Calculations on Fe3Al5 intermetallic (space group No. 123) with DFT-PBEsol yield a theoretical energy band gap of 0.00 eV. Calculations on ordered In2.5Ga0.5Te4 (space group No. 82) (uniaxially strained by -3% along [001]) with DFT (r2SCAN) yield a V/N of 32.9 Å^3/atom. Calculations on the rubidium thallium terbium sulfide Rb2TlTb3S6 (space group No. 12) with DFT (r2SCAN) yield a maximum spin magnetic moment on a single atom of 5.809 μB. Calculations on In4Sb3Se (space group No. 65) with DFT-PBEsol yield a V/N of 26.7 Å^3/atom. Calculations on the magnesium titanium vanadium oxide MgTiVO4 (space group No. 8) with EV93 (remark: not the ground state) yield a mean density of states in a window of roughly ±0.2 eV centred on E_F of 0.249 states/eV per atom, a spin polarisation near the Fermi level of 33.61 % and a maximum spin magnetic moment on a single atom of 2.140 μB. With optB88-vdW, we obtain for the chromium iron selenide CrFe3Se4 (space group No. 215) a net spin moment of 0.96 μB/atom. Calculations on ordered Cd0.6Hg0.4Se0.8Te0.2 (space group No. 44) with r²SCAN+D3(BJ)-ATM+SOC yield a V/N of 29.8 Å^3/atom. Calculations on Mg2Pb3S3Se2 (space group No. 44) (pressurized to 6 GPa) with hybrid DFT (HSE06) yield a theoretical energy band gap of 0.78 eV.